BaCl8Pu2 (P-1)
functional: r²SCAN+rVV10
magnetisation: 0.41 T

Pt5Rh2 (C2/m)
functional: DFT-r2SCAN
magnetisation: 0.45 T
spin polarisation at Fermi level: 4 %

Fe5Co2 (I4/mmm)
functional: DFT-r2SCAN
magnetisation: 2.50 T
spin polarisation at Fermi level: -23 %

ordered VSe1.5S0.5 (Pm)
functional: r²SCAN+rVV10
magnetisation: 0.22 T
spin polarisation at Fermi level: 61 %

AlBa2Cu2 (R-3m)
functional: r²SCAN+rVV10
magnetisation: 0.026 T
spin polarisation at Fermi level: -4 %

F6LiNa2V (P2_1/c)
functional: r²SCAN+U
magnetisation: 0.21 T

Cu5Rh6Sb (Cmmm)
functional: DFT-r2SCAN
magnetisation: 0.22 T
spin polarisation at Fermi level: -42 %

La2Fe5B4 (C2/m)
functional: DFT-r2SCAN
magnetisation: 0.81 T
spin polarisation at Fermi level: -32 %

Ba2Mg (P4/mmm)
functional: DFT-r2SCAN
magnetisation: 0.003 T
spin polarisation at Fermi level: 15 %

Co3Mn4Ru (Pmmm)
functional: DFT-r2SCAN
magnetisation: 1.86 T
spin polarisation at Fermi level: 79 %

InPdTiZr (P4mm)
functional: DFT-r2SCAN
magnetisation: 0.12 T
spin polarisation at Fermi level: -9 %

Ag3Ba8Pt2 (C2/m)
functional: DFT-r2SCAN
magnetisation: 0.014 T
spin polarisation at Fermi level: 24 %

Ba8NiPd2 (C2/m)
functional: r²SCAN+rVV10
magnetisation: 0.009 T
spin polarisation at Fermi level: -1 %

MnCl6F2 (C2/m)
functional: r²SCAN+rVV10
magnetisation: 0.23 T
spin polarisation at Fermi level: 54 %

Ge2La4Sb (I-42d)
functional: DFT-r2SCAN
magnetisation: 0.030 T
spin polarisation at Fermi level: 21 %

Ba6Cl6F12Mn2Zn (P-3)
functional: r²SCAN+U
magnetisation: 0.23 T